First-principles data

DFT (r2SCAN) run on SrSnP (100) surface in P4/nmm, 8.6 Å film finished: vacuum work function = 3.29 eV
DFT-PBEsol run on VNiSi (110) surface in F-43m, 5.7 Å film finished: vacuum work function = 4.71 eV
DFT-PBEsol run on Ta6Mo (001) surface in C2/m, 14.5 Å film finished: vacuum work function = 3.85 eV
DFT-PBE run on Ni2MnGa in I4/mmm, (100) surface, 3.8 Å film finished: vacuum work function = 4.23 eV
DFT-PBE run on FeCoNi2 (110) surface in Pmmm, 8.0 Å film finished: vacuum work function = 5.08 eV
DFT (LDA) run on Co2GeSi in P21, (100) surface, 18.1 Å film finished: vacuum work function = 4.81 eV
DFT-PBE run on Nb2GeSe (100) surface in Imm2, 5.2 Å film finished: vacuum work function = 4.24 eV
DFT-PBE run on ScTaGe4 (110) surface in F222, 6.7 Å film finished: vacuum work function = 4.40 eV
DFT (LDA) run on IrCoSi2 (001) surface in P2_1, 13.9 Å film finished: vacuum work function = 4.90 eV
SCAN run on YAuGe (11-20) surface in P6_3mc, 6.7 Å film finished: vacuum work function = 4.30 eV
DFT (LDA) run on HfWO4 in Cmmm, (010) surface, 10.4 Å film finished: vacuum work function = 3.95 eV
DFT (LDA) run on B1 NbC (001) surface, 4.4 Å film finished: vacuum work function = 3.73 eV; vs observed: NbC (Fm-3m): work function = 3.8 eV
DFT-PBE run on VSnS4, 2D form finished: vacuum work function = 5.91 eV
vdW-DF run on MoSiC2 (11-20) surface in P3m1, 6.2 Å film finished: vacuum work function = 4.58 eV
PW91 run on HfSi (10-10) surface in P6_3/mmc, 6.4 Å film finished: vacuum work function = 4.31 eV
DFT-PBEsol run on HfZrTiN3 (010) surface in Imm2, 8.9 Å film finished: vacuum work function = 2.41 eV
r2SCAN+SOC run on WMoTe4 in Pmn21, sheet, 1 layer finished: vacuum work function = 4.48 eV
RPBE run on 2H-Ge (0001) surface, 16.7 Å film, hydrogen-capped finished: vacuum work function = 4.26 eV
DFT-PBEsol run on TiSe (100) surface in Pnma, 9.6 Å film finished: vacuum work function = 4.73 eV
DFT-PBEsol run on hexagonal MoP (11-20) surface, 9.6 Å film finished: vacuum work function = 4.61 eV
DFT-PBE run on Ti2CN in P-3m1, (10-10) surface, 7.8 Å film finished: vacuum work function = 2.98 eV
DFT (r2SCAN) run on RuAsP (100) surface in Pmn2_1, 7.3 Å film finished: vacuum work function = 4.58 eV
optB88-vdW run on Zr3Al, (0001) thin film, about 10 Å thick, with Hf for the outermost Zr finished: vacuum work function = 4.39 eV
DFT (LDA) run on LiZn, (001) film, about 7 Å thick, with Mg for the outermost Li finished: vacuum work function = 3.66 eV